1. beta-silicon triboride, indium-for-silicon substitution, 8h position, fractional coordinates 0, 0.15, 0.0: DD-RSH-CAM (1+/0) thermodynamic transition level above the valence band edge 0.62 eV, (1+/0) thermodynamic transition level below the conduction band edge 1.52 eV, (0/1-) thermodynamic transition level above the valence band edge 1.34 eV, (0/1-) thermodynamic transition level below the conduction band edge 0.80 eV
2. Cu₂In₂TeS₃ [C2, monoclinic], tin-for-indium substitution: DFT-HSE06 (remark: further charges may be stable) (1+/1-) thermodynamic transition level above the valence band edge 0.89 eV, (1+/1-) thermodynamic transition level below the conduction band edge 0.15 eV
3. CaB₄S₇ [Pmn2₁, orthorhombic], boron self-interstitial: r2SCAN with HSE06 band edges (remark: further charges may be stable) (1-/3-) thermodynamic transition level above the valence band edge 3.09 eV, (1-/3-) thermodynamic transition level below the conduction band edge 0.69 eV
4. MgGeTeO6 [P-31c], Co on Mg's site: r2SCAN with HSE06 band edges (3+/2+) thermodynamic transition level above the valence band edge 0.02 eV, (3+/2+) thermodynamic transition level below the conduction band edge 4.71 eV
5. amorphous O₀.₆₆₆₇Sn₀.₃₃₃₃, manganese-for-tin substitution, averaged over sites: DFT-HSE06 (remark: this method failed its lab check; a learned potential made the glass; often metastable) (1-/2-) thermodynamic transition level above the valence band edge 3.26 eV, (1-/2-) thermodynamic transition level below the conduction band edge -0.97 eV
6. h-boron nitride, barium-for-boron substitution: r2SCAN+rVV10 with HSE06 band edges (1+/0) thermodynamic transition level above the valence band edge 1.52 eV, (1+/0) thermodynamic transition level below the conduction band edge 4.00 eV, (0/1-) thermodynamic transition level above the valence band edge 2.40 eV, (0/1-) thermodynamic transition level below the conduction band edge 3.12 eV
7. RbKS [Pnma, orthorhombic], phosphorus-for-sulfur substitution: r2SCAN+rVV10 with HSE06 band edges (1+/0) thermodynamic transition level above the valence band edge 0.65 eV, (1+/0) thermodynamic transition level below the conduction band edge 2.76 eV
8. monoclinic zirconium dioxide [P2₁/c, monoclinic], strontium–chlorine complex (Sr_Zr–Cl_O): DFT-r2SCAN (remark: Cl_O–Sr_Zr(+1) is lower with its parts further apart) (3+/1+) thermodynamic transition level above the valence band edge 0.09 eV, (1+/1-) thermodynamic transition level above the valence band edge 0.30 eV
9. Y₃Au₃Bi₄ [I4̄3d, cubic], antisite yttrium on the gold sublattice: DFT-HSE06 (2+/1+) thermodynamic transition level above the valence band edge 0.33 eV, (2+/1+) thermodynamic transition level below the conduction band edge 0.42 eV, (1+/0) thermodynamic transition level above the valence band edge 0.56 eV, (1+/0) thermodynamic transition level below the conduction band edge 0.18 eV
10. In₂GeSe [I4̄2d, tetragonal], selenium vacancy defect: DD-RSH-CAM (2+/0) thermodynamic transition level above the valence band edge 0.30 eV, (2+/0) thermodynamic transition level below the conduction band edge 0.25 eV
11. cubic spinel zinc indate, oxygen self-interstitial: r2SCAN with HSE06 band edges (2+/1+) thermodynamic transition level above the valence band edge 0.44 eV
12. natrotantite (Na₂Ta₄O₁₁), tungsten-for-tantalum substitution, Wyckoff position 6b at (0, 0, 0): DD-RSH-CAM (2-/3-) thermodynamic transition level above the valence band edge 5.90 eV, (2-/3-) thermodynamic transition level below the conduction band edge 0.30 eV
13. Cu₂Al₂TeS₃ [C2, monoclinic], tellurium vacancy defect: DD-RSH-CAM (2+/0) thermodynamic transition level above the valence band edge 0.87 eV, (2+/0) thermodynamic transition level below the conduction band edge 2.06 eV, (0/1-) thermodynamic transition level above the valence band edge 2.55 eV, (0/1-) thermodynamic transition level below the conduction band edge 0.37 eV
14. Ag₂MgGeO₄ [I4̄, tetragonal], antisite germanium on the magnesium sublattice: r2SCAN with HSE06 band edges (remark: further charges may be stable) (1+/0) thermodynamic transition level above the valence band edge 1.93 eV
15. ordered Mg₀.₅Zn₀.₅O [Pmc2₁, orthorhombic], zinc self-interstitial: r2SCAN with HSE06 band edges (remark: further charges may be stable) (2+/1+) thermodynamic transition level above the valence band edge 3.56 eV, (2+/1+) thermodynamic transition level below the conduction band edge 0.30 eV, (1+/0) thermodynamic transition level above the valence band edge 3.57 eV, (1+/0) thermodynamic transition level below the conduction band edge 0.29 eV
16. YSbS₃ [P2₁/m, monoclinic], antisite antimony on the sulfur sublattice, 2e site (0.46, 0.25, 0.33): DFT-HSE06 (1+/1-) thermodynamic transition level above the valence band edge 0.85 eV, (1+/1-) thermodynamic transition level below the conduction band edge 0.54 eV
17. apatite-type strontium fluorovanadate, interstitial hydrogen atom: r2SCAN with HSE06 band edges (remark: further charges may be stable) (1+/1-) thermodynamic transition level above the valence band edge 4.15 eV, (1+/1-) thermodynamic transition level below the conduction band edge 1.52 eV
18. Ba3Sb2O [Pbam], Cl on O's site: DD-RSH-CAM (remark: further charges may be stable) (1+/0) thermodynamic transition level above the valence band edge 0.94 eV, (1+/0) thermodynamic transition level below the conduction band edge 0.18 eV
19. HfO2 [Pca21], Se on O's site, site 4a at 0.13 0.43 0.36: r2SCAN with HSE06 band edges (remark: further charges may be stable) (4+/2+) thermodynamic transition level above the valence band edge 1.34 eV, (2+/0) thermodynamic transition level above the valence band edge 2.00 eV
20. LiHo₃Ge₂O₈F₂ [C2/c, monoclinic], antisite oxygen on the fluorine sublattice: r2SCAN with HSE06 band edges (remark: 4f levels left out) (1+/0) thermodynamic transition level above the valence band edge 1.36 eV, (1+/0) thermodynamic transition level below the conduction band edge 4.82 eV, (0/1-) thermodynamic transition level above the valence band edge 2.10 eV, (0/1-) thermodynamic transition level below the conduction band edge 4.08 eV
21. diamond (carbon), phosphorus–arsenic complex (P_C–As_C): DFT-r2SCAN (remark: As_C–P_C(0) is lower with its parts further apart) (1+/0) thermodynamic transition level above the valence band edge 3.15 eV
22. 3R-tungsten disulfide [R3m, rhombohedral], antisite sulfur on the tungsten sublattice: DFT-HSE06 (0/1-) thermodynamic transition level above the valence band edge 0.75 eV, (0/1-) thermodynamic transition level below the conduction band edge 0.85 eV, (1-/2-) thermodynamic transition level above the valence band edge 1.35 eV, (1-/2-) thermodynamic transition level below the conduction band edge 0.26 eV
23. zircon-type lanthanum vanadate, vanadium self-interstitial: r2SCAN with HSE06 band edges (5+/4+) thermodynamic transition level above the valence band edge 0.53 eV
24. alpha-quartz silica [P3₂21, trigonal], carbon–aluminum complex (C_O–Al_Si): DFT-HSE06 (remark: Al_Si–C_O(0) is lower with its parts further apart; Al_Si–C_O(-1) is lower with its parts further apart) (0/1-) thermodynamic transition level above the valence band edge 3.68 eV, (0/1-) thermodynamic transition level below the conduction band edge 4.13 eV